{"formula": "a free-standing (001) film of 6 cation layers cut from polar orthorhombic (Pca21) Hf0.5Zr0.5O2", "case": "polar axis c, Hf and Zr in alternate planes, with 1 HF taken up on each face per 26 Å² cell, faces named by its polarization as cut", "xc": "r2SCAN+rVV10", "remark": "not checked against measurements; the film left that phase as it relaxed, and what it became depends on the search", "mean bond length of F bound to 2 cations (at the polarization's negative face) [Å]": 2.12, "mean Bader charge of F bound to 2 cations (at the polarization's negative face) [e]": -0.76, "mean bond length of O bound to 3 cations (at the polarization's negative face) [Å]": 2.10, "mean Bader charge of O bound to 3 cations (at the polarization's negative face) [e]": -1.32}